SnGaMg₁₄ [P6̄m2, no. 187], V(Mg) (q = 0) center (next to 12 Mg), 32-atom simulation cell; DFT (PBEsol); near-Fermi-level density of states (DOS, window half-width ≈ 0.4 eV): 0.432 states/eV per atom
CuAu₂RhBa₈ [P2/m, no. 10], Cuᵢ (q = 0) center, 24-atom simulation cell; DFT (PBEsol); near-Fermi-level density of states (DOS, window half-width ≈ 0.4 eV): 0.749 states/eV per atom
Ag₃Pt [Pm3̄m, no. 221], Fe(Ag) center, 16.7% Fe doping; HSE06 hybrid DFT; near-Fermi-level density of states (DOS, window half-width ≈ 0.4 eV): 0.203 states/eV per atom; spin polarisation near the Fermi level: -3.18 %; net μ_spin per cell: 3.88 μB; highest spin magnetic moment among all atomic sites: 3.669 μB
Ta₅C₂N₃ [Cm, no. 8], Nb(Ta) center (site 5 of 5), 1-in-15 replacement; DFT (PBEsol); near-Fermi-level density of states (DOS, window half-width ≈ 0.4 eV): 0.450 states/eV per atom